Simulation summary

[DLPNO-CCSD(T)/CBS//B3LYP-D4 plus ωB97M-V/SMD solvation] Si–Si bond scission by HF₂⁻ in water for the silicon model cluster SiH₂(OH)–SiH₂OH, 3 extra explicit H2O, [etchant] = 1 M, associative pathway (remark: this method missed its lab check; the change with temperature is unreliable): log10 of the Eyring rate constant per bond (s⁻¹) at 80 °C and 1 M etchant = -0.6
[r2SCAN on r2SCAN+rVV10 geometries] amorphous SiO₂ containing one OH for every six silicon atoms (simulated as Si₃₆O₇₅H₆), reaction Si-O + HF → Si-F + H-O of one molecule with one Si-O bond, attack on the Si of an SiO4 unit at one 1.61 Å bond chosen for a low saddle point, leaving O shared by 2 Si with a bridging angle of 130° (remark: the same calculation in r2SCAN+rVV10 missed its lab check on reaction energies; the glass is a bond-switching model; the attacked bond doesn't fully break): net reaction energy E_rxn (reference: molecule in vacuum and empty glass matrix, negative values favorable) = 0.30 eV
[RPBE//r2SCAN+rVV10] (2×1)-reconstructed Si₀.₅Ge₀.₅(100) surface with each dimer atom terminated by one hydrogen atom, etch step (*Si)SiH3 + H(g) → *Si• + SiH4(g) (H• breaking the last Si-Si back bond; once the site has reacted with 2 H2), at a site with one Si that starts bonded to H at 1.48, H at 1.49, H at 1.49 and Si at 2.35 Å, whose 2.35 Å bond breaks, 1.22 nm² cell (remark: r2SCAN+rVV10 missed its lab check on barriers; no saddle was found; one random arrangement of the alloy; semilocal DFT tends to lower or remove radicals' barriers): overall energy barrier (largest increase from any state to a subsequent one, including desorption) = 0.00 eV
[RPBE ΔSCF on r2SCAN+rVV10 geometries] clean C54-TiSi₂(001), Co atom (bonded to 7 C, and to Si and Ti of the surface) of intact adsorbed CoCp(CO)2, coverage = 0.64/nm2 (remark: its lab check passed, but had no case like this; the thin slab distorts; the surface is metastable, as it has a lower form; its calibration, in a metal, may not carry over; at best metastable, as a reacted form is lower; a bond of the surface opens; less sure for a transition metal in a compound): Co 2p3/2 XPS peak position on a Fermi-referenced binding-energy scale calibrated with one measured line = 779.39 eV
[ωB97M-V//ωB97X-D3(BJ)] gas-phase ion-pair formation e⁻ + Ti(NMe2)(OH) → Ti(NMe2)⁺ + OH⁻ + e⁻ (remark: not checked against measurements): thermodynamic threshold energy at 0 K = 9.33 eV
[CCSD(T)//ωB97X-D3(BJ)] PCl⁻ + H dissociation channel of electron attachment to an isolated PHCl molecule (remark: not checked against measurements): thermodynamic threshold energy at 0 K = 1.88 eV
[r2SCAN-D4//ωB97X-D3(BJ)] the gas-phase dissociation RuCl2(CO)4 → RuCl2(CO)3 + CO (remark: not checked against measurements): 0 K bond dissociation energy = 1.17 eV
[RPBE//rev-vdW-DF2] an adlayer of CHC on Ru(0001), 1.02 nm² cell (remark: lies above a mixture of thinner and denser layers in rev-vdW-DF2): adsorbate formation energy averaged over the layer, 8.8 nm⁻², with chemical potentials set by CH₄(g) and H₂(g) = 3.80 eV
[ωB97M-V//ωB97X-D3(BJ)] product complex of the gas-phase reaction Si(CH3)3(NHSi(CH3)3) + Si(OH)2(OSiH3)2 → Si(CH3)3(OSi(OH)(OSiH3)2) + Si(CH3)3(NH2), singlet; second reactant: a molecular model of a geminal silanol; surface modeled: silica (remark: not checked against measurements): H_rel (298 K, separated reactants as zero) = -101.3 kJ mol⁻¹
[ωB97M-V//ωB97X-D3(BJ)] gas-phase dissociative electron attachment e⁻ + SiF2(OMe) → SiF(OMe)⁻ + F (remark: not checked against measurements): thermodynamic threshold energy at 0 K = 4.41 eV
[scalar-relativistic r2SCAN] isolated neutral C–Lu atom pair, Φ = V/V_C, with V_C the bare-nucleus Coulomb repulsion, lowest electronic state found (remark: not checked against measurements): screening function Φ(R = 0.5 Å) = 0.0527, screening function Φ(R = 0.6 Å) = 0.0352, screening function Φ(R = 0.7 Å) = 0.0235, screening function Φ(R = 0.8 Å) = 0.0154, screening function Φ(R = 0.9 Å) = 0.00991, screening function Φ(R = 1 Å) = 0.00629
[transition-state theory on RPBE with r2SCAN+rVV10's prefactor] isolated Cu adatom at an In-alloyed A-type step edge on Cu(111) (In in alternate edge sites) (remark: the same calculation in r2SCAN+rVV10 missed its lab check on barriers; the adatom is metastable, as it's lower once it enters or rearranges the surface; the added element's arrangement is assumed): k_hop,down per path (T = 25 °C) = 130000 s⁻¹, k_hop,down per path (T = 100 °C) = 4.6e+06 s⁻¹, k_hop,down per path (T = 250 °C) = 2.6e+08 s⁻¹, k_hop,down per path (T = 400 °C) = 2.4e+09 s⁻¹